Simulation summary

Crystal  expt.  Theory  Calculated VBM–CBM gap [eV]
wurtzite cadmium(II) oxide  CdO (phase not stated): band gap = 0.84 eV (indirect)  B1WC  0.9